Calculated properties

Crystal & Symmetry & Case & Method & Remark & Result \\
\hline
tetragonal Mg₂STe & No. 122 & - & DFT (PBEsol) & without LO-TO splitting & highest-frequency Γ mode without LO–TO splitting 332 cm⁻¹ \\
rhombohedral MgSnF₆ & No. 148 & - & DFT (LDA) & - & average high-frequency dielectric constant 2.128; zero-frequency electronic refractive index (directional average) 1.459; Δn (n_e − n_o) 0.004 \\
rhombohedral In₃GaS₃Se₃ & No. 146 & - & SevenNet-l3i5 (machine-learned potential) & - & elastic modulus C44 5.96 GPa; ν_H 0.417; longitudinal sound speed in the polycrystalline material 3.842 km/s; polycrystalline transverse sound velocity 1.450 km/s; θ_D from the mean sound velocity 170.1 K \\
monoclinic Cu₁₀InSn & No. 12 & -2.4% (010) biaxial strain & DFT (PBEsol) & - & calculated VBM–CBM gap 0.0 eV \\
triclinic AuTeH & No. 2 & - & rVV10 & - & volume 25 Å^3/atom \\
rhombohedral MgGeO₃ & No. 155 & - & mBJ & - & electron band mass 0.40 mₑ \\
rhombohedral Sr₄N₂HCl & No. 166 & - & optPBE-vdW & - & volume 22 Å^3/atom \\
monoclinic Sc₂InAlN₄ & No. 10 & - & DFT (r2SCAN) & - & min. In–1NN distance 2.256 Å; maximum first-shell In–neighbour separation r_max 2.262 Å \\